{"formula": "La2Bi2Th3O12", "sg": "I4/mmm, No. 139", "case": "NM calculation", "xc": "r2SCAN+rVV10", "ΔE_f [eV/atom]": -3.34}
{"formula": "CsLiCl2", "sg": "C2/c, No. 15", "xc": "r2SCAN+rVV10", "ΔE_f [eV/atom]": -2.23}
{"formula": "Ce2Sn9As9", "sg": "R-3m", "xc": "GGA-PBE", "ΔE_f [eV/atom]": -0.31}
{"formula": "SrAu2Ge2", "sg": "P4/nmm, No. 129", "xc": "r²SCAN", "ΔE_f [eV/atom]": -0.51}
{"formula": "Li2CaSiS4", "sg": "I-42m, No. 121", "xc": "r2SCANh", "ΔE_f [eV/atom]": -1.55}
{"formula": "BaMn2N2", "sg": "P21/c", "xc": "r²SCAN", "ΔE_f [eV/atom]": -0.64}
{"formula": "Th2(CN2)N2", "sg": "P-3m1, No. 164", "xc": "r2SCANh", "ΔE_f [eV/atom]": -1.49}
{"formula": "Cs2HgSn", "sg": "Cmcm, No. 63", "xc": "r²SCAN", "ΔE_f [eV/atom]": -0.34}
{"formula": "SrCa2Ti2O7", "sg": "Cmc21, No. 36", "xc": "r²SCAN", "ΔE_f [eV/atom]": -3.40}
{"formula": "Nb2SiB", "sg": "R-3m", "xc": "GGA-PBE", "ΔE_f [eV/atom]": -0.42}
{"formula": "K3YF6", "sg": "Fm-3m", "xc": "HSE", "ΔE_f [eV/atom]": -3.39}
{"formula": "MgH2", "sg": "Pmmm", "xc": "r²SCAN", "ΔE_f [eV/atom]": -0.10, "experimental value": "MgH2 (P42/mnm): formation enthalpy -75.3 kJ/mol (298.15 K)"}
{"formula": "BaSrCa2Sn2", "sg": "Pmn21, No. 31", "xc": "GGA-PBE", "ΔE_f [eV/atom]": -0.68}
{"formula": "CoNiGa2", "sg": "Fm-3m", "xc": "r²SCAN", "ΔE_f [eV/atom]": -0.28}
{"formula": "LuIr2B2", "sg": "I4/mmm, No. 139", "xc": "r²SCAN", "ΔE_f [eV/atom]": -0.76}
{"formula": "ZnSi2S5", "sg": "C222", "xc": "r²SCAN", "ΔE_f [eV/atom]": -0.78}